Task: estimate the unimolecular rate theory on ωB97M-V//PBE0-D3(BJ) result for gaseous SiCl(CH3)3 (10 Pa in N₂ diluent (100 Pa)) (remark: this method missed its lab check on main-group rates; faster routes may be missing).
Answer: log10 of the total rate of unimolecular breakdown in one step, in s⁻¹, at 100 °C -29.6, log10 of the total rate of unimolecular breakdown in one step, in s⁻¹, at 200 °C -20.5, log10 of the total rate of unimolecular breakdown in one step, in s⁻¹, at 300 °C -14.5, log10 of the total rate of unimolecular breakdown in one step, in s⁻¹, at 400 °C -10.3 and thermal decomposition temperature, defined by k = 0.01 s⁻¹ for total one-step unimolecular decomposition 715 °C

Q: What does HSE06 ΔSCF on r²SCAN+rVV10 geometries give for a surface O atom (bonded to H and Si, and to Hf of the adsorbate; level with the adsorbate-free surface's top heavy atom) beside the adsorbed product of the step O-Hf(C5H5)(NMe2)2* + H2O → O-Hf(NMe2)2(OH)* + CpH (earlier: HfCp(NMe2)3 binds at O-H and loses NMe2 as HNMe2) on (101)-oriented α-cristobalite SiO₂ with a single-silanol surface concentration of 4.9 × 10¹⁴ cm⁻² (areal coverage of 0.61 per square nanometer) (remark: its lab check passed, but had no case like this; the product may have lower forms)?
A: The oxygen 1s ionisation energy referred to the adsorbate-free surface's vacuum level after calibration against a single measured line is 539.35 eV and the XPS chemical shift of O 1s from the substrate component is 1.40 eV.

Q: What does CCSD(T)//ωB97X-D3(BJ) give for the gas-phase reaction e + SiHFBr₂ → SiHFBr + Br⁺ + 2e (remark: not checked against measurements)?
A: The 0 K thermochemical limit for the reaction is 15.72 eV.

Q: What does hybrid DFT (HSE06) give for an O vacancy near the interface of amorphous Al2O3 on amorphous InGaZn4O7 (0.2 Å into the amorphous Al2O3 from interface 1) (remark: one site in one model; a metastable level; a nearby site is lower; a lower state of another sort isn't counted; this method missed its lab check)?
A: The E_t − E_v (+1/0), a-InGaZn₄O₇ is 2.21 eV.

Task: estimate the rev-vdW-DF2 result for atomic F on the Si-terminated C54-TiSi2(111) surface (axes a < b < c, 1.5 F atoms/nm², most stable site) (remark: the clean surface is partly reconstructed).
Answer: frozen-host frequency of the lowest-lying of the three vibrational modes of the fluorine atom 96 1/cm, F local vibrational mode (LVM) frequency, middle of three, host frozen 107 1/cm and highest of the three vibrational frequencies of F (host atoms fixed) 585 1/cm

Q: What does DFT (PBEsol) give for ZrO₂, tetragonal, S.G. P42/nmc, cation sites 12.5% La and 12.5% Nb (relaxed lattice parameters and positions (zero stress), one Zr₂₄La₄Nb₄O₆₄ SQS, no configurational averaging) (remark: not checked against measurements; the tetragonal cell is distorted, and is tetragonal only on average)?
A: The average high-frequency dielectric constant ε_∞ is 5.61.

Task: estimate the r²SCAN+rVV10 result for the band of the antisymmetric Hf-Cl stretch of Cl bonded to Hf (2 modes per cell) at the reacting site after the step Si-H* + HfCl4 → Si-HfCl3* + HCl on H-terminated Si(111) (one H per surface Si atom) (1.2 nm² per periodic cell) (remark: the product may have lower forms).
Answer: mean length of the bonds involved in the stretch 2.298 Å and longitudinal Cartesian force constant between the bonded atoms 16.4 eV/Å²

Q: What does transition-state theory on rev-vdW-DF2//r²SCAN+rVV10 give for the reaction [C5H4N]* + MoO2Cl2 → Cl* + [C5H4N]MoO2Cl* at a full inhibitor layer of pyridine (bound by pyridine → C5H4N* + ½ H2; 4.5 per nm²), less one molecule per cell, on clean TiN(100) surface (supercell area 1.78 nm², p_gas = 10 Pa) (remark: not checked against measurements; from a constrained structure, not a true saddle; the adsorbed precursor is ionized, so this holds only at about one per cell; the top may be a constrained point on the way into the layer; with estimated vibrations)?
A: The decadic logarithm of the rate coefficient in s⁻¹ for reaction out of the adsorbed state at 400 °C is 4.6.

Task: estimate the B2GP-PLYP-D3(BJ)//ωB97X-D3(BJ) result for gaseous GeF(NH2)3 (name: triaminofluorogermane) (remark: not checked against measurements; the ion is at best metastable).
Answer: electron affinity E(optimized neutral) − E(optimized anion) -0.51 eV and vertical detachment energy of the anion 1.63 eV

Task: estimate the DFT (r2SCAN) result for O trapped at a vacancy of Rh in RhAl (Pm-3m) (O next to 4 Al and 1 Rh) (remark: not checked against measurements).
Answer: interstitial O–vacancy binding energy without zero-point correction (positive = attractive) 2.38 eV and E_b of interstitial O to the vacancy (with ZPE, E_b > 0 for attraction) 2.39 eV

Q: What does r²SCAN ΔSCF on r²SCAN+rVV10 geometries give for a surface Mo atom (bonded to 10 Mo, and to Co of the adsorbate; 0.1 Å above the adsorbate-free surface's top heavy atom) beside the adsorbed product of the step CoCp(CO)2 → Co(C5H5)(CO)* + CO* on clean (110) surface of molybdenum (areal coverage of 0.89 per square nanometer) (remark: its lab check passed, but had no case like this; the product may have lower forms)?
A: The Fermi-referenced Mo 3d5/2 XPS binding energy calibrated to a single measured peak is 227.91 eV, the XPS chemical shift of Mo 3d5/2 from the substrate component is 0.01 eV, the initial-state contribution to the substrate-referenced molybdenum 3d5/2 binding-energy shift is 0.09 eV and the final-state component of the Mo 3d5/2 CLS (referenced to the substrate line) is -0.08 eV.

Q: What does DFT (PBEsol) give for S-doped wurtzite ZnO (4.17% anion substitution) (monodomain state, Zn₄₈O₄₆S₂ cell at its equilibrium lattice parameters) (remark: the same calculation in r2SCAN+rVV10 missed its lab check)?
A: The piezoelectric modulus d33 is 11.5 pm/V, the piezoelectric modulus d31 is -5.8 pm/V, the piezoelectric modulus d15 is -13.4 pm/V and the d33,f piezo coefficient of a clamped thin film (c-axis direction) is 5.73 pm/V.

Q: What does scalar-relativistic MP2 give for an isolated pair of neutral Nb and In atoms (lowest electronic state found, relative to the separate atoms) (remark: not checked against measurements)?
A: The interaction potential at an internuclear distance of 1.5 Å is 30.24 eV, the interaction potential at an internuclear distance of 1.6 Å is 20.14 eV, the interaction potential at an internuclear distance of 2 Å is 2.732 eV, the interaction potential at an internuclear distance of 2.2 Å is -0.142 eV and the interaction potential at an internuclear distance of 2.4 Å is -1.354 eV.

Task: estimate the ωB97X-D3(BJ) result for gaseous GaCl2(StBu)⁻ (doublet, anion of: (tert-butanethiolato)dichlorogallium).
Answer: Hirshfeld charge on Ga 0.13 e, lowest net atomic charge on Cl from Hirshfeld population analysis -0.38 e, most positive stockholder (Hirshfeld) charge of any Cl atom -0.37 e, Hirshfeld charge on the tert-butanethiolato ligand -0.38 e, Hirshfeld atomic spin population of gallium 0.64 and minimum Hirshfeld atomic spin population ρ_s(Cl) 0.09

Q: What does one-shot HSE06 on r²SCAN+rVV10 orbitals and geometries give for an isolated slab with 12 metal-atom layers built from bulk P21/c ZrO₂ in the (101) orientation (unpassivated) (remark: not checked against measurements)?
A: The surface formation energy (mean of both faces) is 1.6 J/m^2 and the relative energy ΔE referenced to monoclinic P21/c bulk is 340.1 meV per cation.

Q: What does transition-state theory on r²SCAN+rVV10 give for the reaction NH2* + MeSH → SMe* + NH3 (MeSH = methanethiol) on a-Si₃N₄ slab terminated by NH₂ (4.3 nm⁻²) and NH (4.3 nm⁻²) (supercell area 1.16 nm², p_gas = 10 Pa) (remark: not checked against measurements; its edge-sharing tetrahedra may be unusually reactive; one patch of a glass that a learned potential made; the slab has a lower form)?
A: The Arrhenius-form activation energy for release of the gaseous product from the surface at 250 °C is 0.45 eV, the log10 of the attempt frequency for desorption of the volatile product in s⁻¹ at 250 °C is 14.7 and the log10 k_des (k_des in s⁻¹) for the gaseous product at 250 °C is 10.3.

Q: What does transition-state theory on ωB97M-V//r²SCAN+rVV10 give for the etch step CF4(g) → CF3 (on 1 O and 1 Sr) + F (on 4 Sr and 1 Ti) (CF4 breaking its C-F bond) on (001)-oriented tetragonal SrTiO₃ with a clean SrO-terminated surface (1.21 nm² slab cell) (remark: not checked against measurements)?
A: The log10 of the gas-surface reaction rate per open site in s⁻¹ at 1 Torr and 25 °C, gas phase as the initial state is -21.6, the log10 of the gas-surface reaction rate per open site in s⁻¹ at 1 Torr and 250 °C, gas phase as the initial state is -11.3, the log10 of the gas-surface reaction rate per open site in s⁻¹ at 1 Torr and 600 °C, gas phase as the initial state is -5.6, the base-10 logarithm of the forward rate constant in s⁻¹ at 25 °C, with the adsorbed state as the initial state is -15.5, the base-10 logarithm of the forward rate constant in s⁻¹ at 250 °C, with the adsorbed state as the initial state is -3.7 and the base-10 logarithm of the forward rate constant in s⁻¹ at 600 °C, with the adsorbed state as the initial state is 2.7.

Q: What does PBEsol Born charges give for the cell's unreacted O-H bonds (11, held in place) around the step O-H* + O-HfCl3* → (O)2HfCl2* + HCl (earlier: HfCl4 binds at O-H and loses Cl as HCl) on hydroxylated α-Al₂O₃(0001) slab bearing 15.3 bridging OH per square nanometer of surface (1.4 nm² per periodic cell) (remark: not checked against measurements; the product may have lower forms; rough, from few k-points)?
A: The total IR intensity of their stretching modes after the reaction step (electric field normal to the surface) is 53 km/mol.

Q: What does scalar-relativistic r²SCAN give for an isolated pair of neutral S and Cl atoms (lowest electronic state found, positive if the Cl end is positive)?
A: The μ(R = 0.15 Å) is -0.57 D, the μ(R = 0.2 Å) is -0.62 D, the μ(R = 0.25 Å) is -0.82 D, the μ(R = 0.3 Å) is -1.01 D, the μ(R = 0.35 Å) is -0.42 D and the μ(R = 0.4 Å) is 0.24 D.

Q: What does r²SCAN+rVV10 give for one iridium atom on an unsupported, defect-free monolayer of 1T-TiS₂ (relaxed adsorption geometry) (remark: this method missed its lab check)?
A: The atom–sheet distance, measured from the sheet's mid-plane is 1.89 Å.

Task: estimate the ωB97M-V//ωB97X-D3(BJ) result for gaseous CH3CH2CHCHO (remark: not checked against measurements).
Answer: electron affinity E(optimized neutral) − E(optimized anion) 1.62 eV

Task: estimate the DFT (r2SCAN) result for an In atom (with a share of the trapped electrons; neighbours O at 2.08, 2.16, 2.35 and 2.42 Å; nearest metal Ga at 2.67 Å; 1.68 Å from the defect) at an O vacancy (charge 0; the missing O was bonded to 1 In and 1 Ga; nearest metals Ga at 1.6 Å, In at 1.7 Å, Ga at 2.8 Å, Zn at 3.0 Å and Ga at 3.7 Å) in a-InGaZnO (In:Ga:Zn = 1:4:1) (remark: not checked against measurements; a learned potential made the glass; with the core hole its sign may differ).
Answer: In 1s binding energy shift without final-state effects, relative to the In average in the defect-free film 0.16 eV and initial-state chemical shift of the In 1s XPS binding energy from the same atom's defect-free value 0.47 eV

Task: estimate the r²SCAN-D4//ωB97X-D3(BJ) result for electron-impact ion-pair formation from gas-phase MoF₅(NH₂) giving MoF₄(NH₂)⁺ and F⁻ (remark: not checked against measurements).
Answer: 0 K thermochemical limit for the reaction 9.45 eV

Task: estimate the harmonic transition-state theory on optB88-vdW//rev-vdW-DF2 result for the reaction AlH3(N(CH3)3)* → AlH3* + N(CH3)3* on Ru(0001) precovered with 13.8 Al per nm² (slab cell with a surface area of 1.02 nm²) (remark: the same calculation in rev-vdW-DF2 missed its lab check on clean surfaces' barriers; an adsorbed state may be short-lived; the surface itself rearranges; no saddle, as the path falls straight to the products; may be too fast, as any rise to the separated fragments isn't counted).
Answer: decadic logarithm of the forward rate coefficient in s⁻¹ at 200 °C 10.8, decadic logarithm of the forward rate coefficient in s⁻¹ at 300 °C 11.0 and decadic logarithm of the forward rate coefficient in s⁻¹ at 400 °C 11.1